{"formula": "gas-phase silylation ScCp2Cl + Si2H6 → Sc(SiH3)Cp2 + SiH3Cl", "xc": "r2SCAN-D4//ωB97X-D3(BJ)", "remark": "not checked against measurements; the saddle lies below the separated products", "activation enthalpy at 298 K (from separated reactants, singlet path) [kJ/mol]": 95.7}
{"formula": "gas-phase abstraction Pt(MeCp)(CH3)3 + CF3 → Pt(cyclo[C(CH2)CHCHCHCH])(CH3)3 + CHF3", "xc": "ωB97M-V//ωB97X-D3(BJ)", "remark": "this method missed its lab check on activation energies", "activation enthalpy at 298 K (from separated reactants, doublet path) [kJ/mol]": 26.8}